Calculated properties

V3Rh2Pt3 [Pm] / GGA-PBEsol / energy of formation: -0.5 eV/atom
stannite-type Cu2ZnSiTe4, substitutional iron on the copper site (FeCu), 1-in-8 replacement / r²SCAN / net spin moment of the cell: 3 μB / largest spin moment on one atom: 2.836 μB
KNaPtTe2 [#36], substitutional bromine on the tellurium site (BrTe) (7-fold site), 1-in-12 replacement / r2SCAN+D3(BJ)-ATM (remark: doubtful: it includes the strain energy of another functional's geometry) / substitution energy: 0.1 eV
NbCoP [#62], (010) surface, 7.1 Å thick layer / vdW-DF-cx / density of states within about 0.2 eV of the Fermi level: 0.965 states/eV per atom
HfZrCS [#187] / r2SCAN+SOC / density of states within about 0.4 eV of the Fermi level: 0.209 states/eV per atom
TiCuAu8 [#12] / DFT-LDA (remark: doubtful: it includes the strain energy of another functional's geometry) / energy of mixing from TiAu9 and TiCu9 in the C2/m structure: -15.64 meV/atom
Zr3Co2Zn [P4/mmm], neutral Zn vacancy, 24-atom cell / r²SCAN / mean outward shift of the defect site's first shell of neighbours: -0.059 Å / largest shift of a host atom: 0.114 Å
Tl2HgSiSe4 [#121], (001) surface, 13.4 Å thick layer / r²SCAN / surface energy: 0.7 J/m2
Ag2Cu [P4/nmm], (101) surface, 8.2 Å film / WC / density of states within about 0.2 eV of the Fermi level: 0.316 states/eV per atom
Ag7Cu [I4/mmm], neutral O interstitial, 32-atom cell, Ag-rich / HSE (remark: doubtful: it includes the strain energy of another functional's geometry) / defect formation energy: 0.7 eV
Hf2TaC2N [#156], (11-20) surface, 9.6 Å thick layer / HSE12s / computed band gap: 0.0 eV
TaNbSn [#107], (100) surface, 5.3 Å thick layer / GGA-PBEsol / density of states within about 0.2 eV of the Fermi level: 0.978 states/eV per atom